Simulation summary

We ran ωB97X-D3(BJ) on gaseous C2H5Cl (name: chloroethane) and found that its shortest C-H bond length is 1.089 Å, its longest C-H bond length is 1.094 Å, its C-C distance is 1.515 Å and its C-Cl bond length is 1.789 Å.